First-principles data

Formula, System, Method, Remark, Result
Si-Si bond oxidation in an aqueous medium with HO₂⁻ as the oxidant (silicon represented by a SiH₂(OH)-SiH(SiH₃)₂ cluster), "extra explicit H2O: 3, etchant: 1 mol/L, reaction type: multistep oxidation", r²SCAN-D4/SMD//B3LYP-D4, this method missed its lab check, largest free energy barrier at 25 °C measured from the reactants or any preceding minimum 32.2 kJ/mol; decadic logarithm of the Eyring–Polanyi rate per bond in s⁻¹ at 25 °C with etchant at 1 mol dm⁻³ 7.1
"AlHMe2 adsorbed on hydroxylated anatase TiO2(001), with 4.7 terminal OH per nm²", "coverage 0.78 per nm², reacted: split into AlCH3 (on O) and CH4 (unbound), 1 Al-H and 1 Al-C bonds opened and 1 C-H bond formed", rev-vdW-DF2//r²SCAN+rVV10, "not checked against measurements; electrons probably enter the slab's conduction band, so it's sensitive to the cell and method; the real surface's reconstruction is left out; counts from the monomer, though the vapour can be largely dimers; other products may be lower", "reactive chemisorption energy, gas-phase reference (negative = exothermic) -2.71 eV"
β-Si3N4(0001) with 6.0 NH2 and 6.0 NH per nm², "band of the symmetric N-H stretch of hydrogen-bonded NH2 bonded to Si (the higher in wavenumber of 2 such; 2 modes per cell) at the reacting site after the step N-MoF5* + N2H4 → N-MoF4(NHNH2)* + HF (earlier: MoF6 binds at N-H and loses F as HF; one surface proton had also moved), 1.5 nm² cell", r²SCAN+rVV10, such values missed their lab check in r2SCAN+rVV10; the product may have lower forms; rough for a hydrogen-bonded group, fundamental frequency in the Morse oscillator model 3359 cm⁻¹
fcc Ir bicrystal with an asymmetric 52.2° Σ75 boundary (3 -4 0)∥(2 -11 10) and interstitial O at the boundary, "position 3 in the MLIP stability order of 132 sites (most stable = 1), coverage of 0.9 solute atoms per nm²", r²SCAN + Landauer transport, this method missed its lab check on pure metals' clean boundaries, excess specific resistance relative to the clean boundary 0.071 fΩ m²; specific resistance 0.658 fΩ m²; mean probability of electron backscattering into the (3 -4 0) grain for incidence from that grain 57.4 %; mean probability of electron backscattering into the (2 -11 10) grain for incidence from that grain 56.8 %; Landauer conductance per unit area 0.8683 ×10¹⁵ S/m²
amorphous 4:2:3 indium-gallium-zinc oxide, "O atom (bonded to 2 In and 1 Zn; 3.92 Å from the defect) at an O vacancy holding two H (charge +2; as one H on metal and a hydroxyl; the missing O was bonded to 1 In, 1 Ga and 2 Zn; nearest metals Ga at 1.8 Å, Zn at 2.1 Å, In at 2.5 Å, Zn at 2.9 Å and Zn at 3.5 Å)", HSE06 on r²SCAN geometries, such values missed their lab check; a learned potential made the glass, NQCC C_Q for ¹⁷O 5.65 MHz
amorphous HfO₂ film surface with an areal OH density of 6.7/nm², "reaction O-[C3H9Si]* + HfCpCl3 → O-Hf(C5H5)Cl2* + [C3H9Si]Cl (HfCpCl3 = trichloro(cyclopentadienyl)hafnium) at a full inhibitor layer of (dimethylamino)trimethylsilane (bound by SiMe3(NMe2) + H* → SiC3H9* + C2H7N; 2.5 per nm²), less one molecule per cell,, simulation cell cross-section 1.19 nm²", ωB97M-V//r²SCAN+rVV10, not checked against measurements; one patch of a glass that a learned potential made, "saddle-point energy relative to the isolated reactants 0.83 eV; barrier height measured from the adsorbed state 2.37 eV; energy of the adsorbed products relative to the separated reactants -0.55 eV; reaction energy including product desorption, relative to the separated reactants -0.19 eV"
OH-terminated a-MoO₃ (4.1 OH/nm²) as a model for molybdenum native oxide, "reaction O-H* + HfCl4 → O-HfCl3* + HCl at a full inhibitor layer of 3-hexyne (bound by hexyne + H* → C6H11*; 2.7 per nm²), at a gas pressure of 10 Pa, in a 1.46 nm² simulation cell", transition-state theory on HSE06-D3(BJ)//r²SCAN+rVV10, "not checked against measurements; from a constrained structure, not a true saddle; one patch of a glass that a learned potential made; the products lie above the transition state; with estimated vibrations", "log10 of the first-order rate constant for reaction of the adsorbed species, in s⁻¹, at 250 °C 4.5"
TiN(100) (clean surface), "MoO2Br2 adsorbed on a full inhibitor layer of acetylacetone (enol) (bound by Hacac → C5H7O2* + ½ H2; 3.4 per nm²), less one molecule per cell,, simulation cell cross-section 1.78 nm²", transition-state theory on optB88-vdW//r²SCAN+rVV10, "not checked against measurements; the adsorbed precursor is ionized, so this holds only at about one per cell; with estimated vibrations", Arrhenius activation energy of molecular desorption at 400 °C 0.97 eV; log10 of the first-order rate constant for molecular desorption in s⁻¹ at 250 °C 7.6; log10 of the first-order rate constant for molecular desorption in s⁻¹ at 400 °C 9.7; log10 of the first-order rate constant for molecular desorption in s⁻¹ at 550 °C 11.0
amorphous InGaZnO4, "Zn atom (bonded to 4 O; 3.95 Å from the defect) at an O vacancy holding two H (charge 0; as two H on metals; the missing O was bonded to 1 In, 1 Ga and 1 Zn; nearest metals Ga at 1.9 Å, Zn at 2.3 Å, In at 2.5 Å, Ga at 2.8 Å and Ga at 3.1 Å)", r2SCAN, such values missed their lab check; a learned potential made the glass; includes a lasting rearrangement of the glass, ⁶⁷Zn NQCC (C_Q) 27.1 MHz; asymmetry parameter η of the electric field gradient tensor 0.41
gaseous HfEtCl3, name: trichloro(ethyl)hafnium, ωB97M-V without VV10//ωB97X-D3(BJ), not checked against measurements, static isotropic electronic polarizability α_iso 15.8 Å^3
pristine tungsten (110) substrate, "Al atom (in AlCl; bonded to Cl, and to 4 W of the surface) of reacted AlCl3 (split into AlCl (on W) and 2 × Cl (on W)), adsorbate coverage of 0.88 per nm²", PBEsol ΔSCF on r²SCAN+rVV10 geometries, not checked against measurements; other products may be lower, "ΔEB(Al 2p3/2) relative to Al bound to 3 Cl in AlCl₃(g), with the adsorbate-free work function φ added to the Fermi-referenced EB -4.93 eV"
(101) face of low cristobalite (SiO₂) carrying 4.9 NH₂ per nm², "reaction N-H* + HfCl4 → N-HfCl3* + HCl (first ligand exchange), periodic surface cell, 1.63 nm²", transition-state theory on RPBE//r²SCAN+rVV10, "r2SCAN+rVV10 missed its lab check on barriers; the products lie above the transition state; the surface is metastable, as it has a lower form", log10 of the gas-surface reaction rate in s⁻¹ per free site at a reactant gas pressure of 1 Torr and 300 °C -9.4; log10 of the gas-surface reaction rate in s⁻¹ per free site at a reactant gas pressure of 1 Torr and 400 °C -8.0
interstitial H in amorphous In-Ga-Zn oxide (In:Ga:Zn = 1:1:2), 162-atom sample no. 8, HSE06, "a learned potential made the glass; the activation energy is too high, to judge by measurements", "long-range diffusion barrier relative to the most stable site, q = +1 1.12 eV"
splitting of chemisorbed AlBrCl₃ into adsorbed AlCl₃ and a bromine adatom on Al-terminated Al₃Ta(110), -, harmonic transition-state theory on r²SCAN+rVV10//rev-vdW-DF2, the same calculation in rev-vdW-DF2 missed its lab check on barriers, "log10 of the forward rate constant in s⁻¹ at 200 °C 12.0; log10 of the forward rate constant in s⁻¹ at 300 °C 12.0; log10 of the forward rate constant in s⁻¹ at 400 °C 12.0; log10 of the reverse rate constant in s⁻¹ at 300 °C, per site at unit coverages 9.0"
pristine Si(001)(2×1), "band of the symmetric Si-Cl stretch of Cl bonded to Si (mixed with the motion of the slab's own bonds; Si-Si stretch of Si bonded to two Cl and two Si; one mode per cell) at the reacting site after the step SiCl2(g) → SiCl2* (at the two atoms of one dimer (bare Si and bare Si)), supercell cross-section 2.4 nm²", rev-vdW-DF2, "the product may have lower forms; less sure, as it couples to atoms that were held", harm. freq. 383 cm⁻¹
As + Sb system (two neutral atoms in free space), "lowest-lying state found, central collision (b = 0), energy in the centre-of-mass frame", scalar-relativistic CCSD(T), not checked against measurements, internuclear separation at closest approach for E = 1 eV 1.851 angstrom; internuclear separation at closest approach for E = 3 eV 1.781 angstrom; internuclear separation at closest approach for E = 10 eV 1.630 angstrom; internuclear separation at closest approach for E = 30 eV 1.418 angstrom; internuclear separation at closest approach for E = 100 eV 1.142 angstrom; internuclear separation at closest approach for E = 300 eV 0.905 angstrom
α-La₃Al₁₁, "relaxed using the r2SCAN functional, a the shortest axis and c the longest", r²SCAN + spin-orbit coupling, -, ballistic conductance per unit area across the (001) plane 0.290 ×10¹⁵ S/m²; ballistic conductance per unit area across the (100) plane 0.279 ×10¹⁵ S/m²; ballistic conductance per unit area across the (010) plane 0.290 ×10¹⁵ S/m²; ballistic conductance per unit area across the (110) plane 0.283 ×10¹⁵ S/m²; ballistic conductance per unit area across the (101) plane 0.280 ×10¹⁵ S/m²; ballistic conductance per unit area across the (011) plane 0.296 ×10¹⁵ S/m²
aqueous half-reaction [Au(OH)(H2O)3]²⁺ + 2 e⁻ ⇌ [Au(OH)(H2O)] + 2 H2O, -, r²SCAN-D4/SMD//B3LYP-D4 with 12 explicit outer waters, the method's mean absolute error on like measurements is 0.30 V, E°_red (vs. SHE) 1.03 V
the gas-phase reaction Zr(NHiPr)(NMe2)3 → Zr(NMe2)3 + NHiPr, -, ωB97M(2)//PBE0-D3(BJ), not checked against measurements, bond dissociation enthalpy (BDE) at 298 K 399.5 kJ/mol
the first transition state in the aqueous cleavage of the Si-H bond of SiH2(GeH3)-H (a cluster model of SiGe) by HF2⁻, "3 further explicit waters, etchant at 1 mol/L, associative path; at this point: Si-F forms", ωB97M-V/SMD//B3LYP-D4, -, Si-H Wiberg bond order (bond to the leaving group) 0.93; IAO partial charge of the central Si 0.59 e; IAO atomic charge on the departing H atom -0.16 e; Si-F Wiberg bond order (forming bond) 0.18
Si₀.₅Ge₀.₅(100)-(2×1) with one Cl per dimer atom, "etch step (*Si)SiCl3 + HCl(g) → *SiH + SiCl4(g) (HCl breaking the last Si-Si back bond; once the site has reacted with 2 Cl2), 1.22 nm^2 surface supercell", RPBE//r²SCAN+rVV10, r2SCAN+rVV10 missed its lab check on barriers; a barrierless path may exist; a higher saddle may lie on the way; includes the strain of a crowded layer; one random arrangement of the alloy; other bonds change too; the saddle covers only a later part of the step; the saddle covers only part of the step, "Ea,rev (from the adsorbed products) 3.32 eV"
(001) CuCl₂ surface, "reaction CuH2* → Cu vacancy + CuH2(g) at a top Cu atom (originally bonded to 4 Cl), 1.67 nm^2 surface supercell", r²SCAN+rVV10, "not checked against measurements; a lower magnetic state may exist; a state may be metastable; an electron also moves, which the equation doesn't show; electrons also move or pair; includes a rearrangement of the surface", desorption energy of the etching product 4.73 eV
gas-phase dissociative electron attachment e⁻ + RuMe → Ru + CH3⁻, -, r²SCAN-D4//ωB97X-D3(BJ), not checked against measurements; an atom's spin-orbit lowering may be too small, 0 K thermochemical threshold energy 2.36 eV
Cr + Ni system (two neutral atoms in free space), most stable electronic state found within the spin-unrestricted approach, scalar-relativistic CCSD(T), unlike r2SCAN's, net number of unpaired electrons at 1.2 Å 2